Simulation summary

| formula | system | method | Bi–S interatomic distance [Å] |
|---|---|---|---|
| gaseous BiS⁻ | triplet, anion of: bismuth monosulfide | ωB97X-D3(BJ) | 2.364 |